F at the asymmetric 104° grain boundary (2 -3 5)/(-1 0 -1) in MnP-type NiSi, lowest-energy configuration found, 3.16 solute atoms/nm² by r²SCAN (remark: not checked against measurements; the solute changed the boundary's structure; may depend on the cell's size) => ⟨E_seg⟩ per solute atom (from its most stable bulk NiSi site, negative if bound) -3.19 eV